amorphous InGaZnO4 of low density (4.75 g/cm³), O atom (bonded to 1 In, 1 Ga and 1 Zn; 2.93 Å from the defect) at interstitial H (charge -1; as H on metal; nearest metals Ga at 1.6 Å, Zn at 2.4 Å, Ga at 3.3 Å, Zn at 3.4 Å and Zn at 3.5 Å)
functional: DFT (r2SCAN)
remark: such values missed their lab check; a learned potential made the glass; usually not the lowest form at this charge
nuclear quadrupole coupling constant C_Q of ¹⁷O: 4.27 MHz
η (EFG): 0.34

polar Pca2₁ phase of HfO2 doped with N on 3.12% of anion sites and compensated by vacancies on 1.56% of O sites, stress-free, Hf32O61N2 cell, lowest unconstrained path found for polarization reversal in 32 formula units
functional: DFT (LDA)
remark: not checked against measurements
switching barrier E_b: 51.9 meV per formula unit

amorphous InGaZnO_x (In/Ga/Zn molar ratio 2/2/1), Ga atom (bonded to 5 O; 3.88 Å from the defect) at interstitial H (charge -1; as H on metal; nearest metals Zn at 1.8 Å, In at 1.8 Å, Ga at 2.5 Å, Ga at 3.1 Å and In at 3.2 Å)
functional: HSE06 on r2SCAN geometries
remark: such values missed their lab check; a learned potential made the glass; usually not the lowest form at this charge
C_Q (e²qQ/h) of ⁷¹Ga: 16.5 MHz

Mo-on-Mo(110) thermal ALD (MoOCl4 → AlH3(N(CH3)3)), doses: 10 Pa for 2 s then 100 Pa for 10 s, with 5 s purges
functional: a mean-field microkinetic model on r2SCAN+rVV10//rev-vdW-DF2 (worse than guessing on published processes)
remark: this model missed its lab check; saturation is unsure, as dense layers rebuild the surface; no growth of Mo, with solid Al2O3 favoured; that may be false, as this functional puts deposition too far uphill; the co-reactant alone keeps depositing its own metal; not yet steady
net Mo GPC at 200 °C: 0.00 atoms/nm²

adsorbed SiF4 on θ-phase TaN(0001) with every next-layer N site taken by NH, coverage 1.12 per nm², intact
functional: r2SCAN+rVV10
remark: an idealized termination
E_def(surface): 0.01 eV
deformation energy of the adsorbate: 0.00 eV
interaction energy of the deformed adsorbate and surface: -0.28 eV
nonlocal correlation contribution to the adsorption energy (dispersion): -0.20 eV
zero-point energy change upon adsorption (ΔZPE): 0.01 eV
highest adsorbate harmonic frequency: 1021 cm^-1

pseudomorphic Mo on bare cubic TaN(100), 3 monolayers
functional: r2SCAN+rVV10
remark: includes a change of the substrate itself; a soft, vacancy-free slab, unlike the real crystal; the slab's layers can slide, which moves energies by 0.2 eV
surface work function: 3.95 eV
nearest-neighbour distance between first-layer atoms and substrate N atoms: 2.16 Å
QTAIM (Bader) charge per atom of the first layer: 0.08 e
surface-layer spin moment per atom, magnitude, from Hirshfeld analysis: 0.75 μB
d-band center of the top layer relative to the Fermi level: -0.06 eV

reaction RhCp(CO)2* + O* → Rh(cyclo[CCHCHCHCH])(CO)2* + OH* on Rh(111) precovered with 5.1 O per nm², 1.57 nm² cell
functional: rev-vdW-DF2
remark: this method missed its lab check on clean surfaces' barriers
activation energy relative to the separately adsorbed reactants: 1.72 eV

bare TiN(100), reaction [C5H7O2]* + Mo(C6H6)2 → [C5H7O2]Mo(C6H6)* + C6H6 at a full inhibitor layer of acetylacetone (enol) (bound by Hacac → C5H7O2* + ½ H2; 3.4 per nm²), 1.78 nm² cell
functional: rev-vdW-DF2//r2SCAN+rVV10
remark: not checked against measurements; a higher saddle may lie on the way; a spectator ligand has slipped on or left its metal; an unconfirmed saddle; its electronic state is in doubt
activation barrier from the adsorbed state: 4.13 eV

single nickel adatom on suspended monolayer MoTe2 (1H polytype) without defects, where it lands
functional: r2SCAN+rVV10
remark: this method missed its lab check
normal distance to the central plane of the 2D layer: 0.62 Å

the gas-phase dissociative ionization e⁻ + EtSH → CH3CH2S⁺ (rearranged) + H + 2 e⁻, parent molecule: ethanethiol
functional: B2GP-PLYP-D3(BJ)//ωB97X-D3(BJ)
remark: not checked against measurements
thermodynamic threshold energy at 0 K: 10.75 eV

Si0.5Ge0.5(100)-(2×1), with one H on each dimer atom, F atom (in C2H2F3O2; bonded to C; one of 3 alike) of reacted CF3COOH (turned into C2H2F3O2 (with H from the slab, on Si)), coverage 0.82 per nm²
functional: r2SCAN ΔSCF on r2SCAN+rVV10 geometries
remark: one random arrangement of the alloy; other products may be lower
F 1s BE (vs. E_vac of the adsorbate-free surface, one-point calibration to experiment): 692.96 eV

undercoordinated Si atom with three Si neighbours near the interface of a HfO2/SiO2 stack on Si(001), 0.4 Å into the Si from interface 1, the upper (001) face of Si against SiO2, total charge 0, reaction: Si-H → bare Si + H in a nearby bond
functional: RPBE + transition-state theory with a kT/h prefactor
remark: one path at one site in one model; the products have a lower arrangement; the same calculation in HSE06 missed its lab check
log10 of the ZPE-corrected reverse rate constant in s⁻¹ at 125 °C: 7.1
log10 of the ZPE-corrected reverse rate constant in s⁻¹ at 400 °C: 9.7